| Crystal | Space group | Method | Real part of the dielectric constant at a wavelength of 633 nm | Imaginary part of the relative permittivity at 633 nm |
|---|---|---|---|---|
| Ca2InSn3 | Cmmm | r²SCAN | -16 | 18 |
| Al3Au4La2Sc | P-4m2 | r²SCAN | -4.7 | 17 |
| Ir3NiSi2 | P-4m2 | r²SCAN | -9.7 | 13 |
| FeNiPt4 | Cmmm | r²SCAN | -15 | 31 |
| Sr4AuIn3 | P4/mmm | r²SCAN | -7.7 | 9.8 |
| As3La2Pd4Sb | P-4m2 | r²SCAN | 3.0 | 13 |
| C22H16AgN2O8S8 | P-1 | r²SCAN+rVV10 | 3.3 | 0.08 |
| CoHfRhZr | F-43m | r²SCAN | 2.4 | 19 |
| Al5CaIr | P4/mmm | r²SCAN | -1.8 | 31 |
| Pd12ScTi3 | P4/mmm | r²SCAN | 0.66 | 51 |
| PtSmSn | P-62m | r²SCAN | 4.7 | 20 |
| Ca2PdSrY | P4/mmm | r²SCAN | -9.4 | 12 |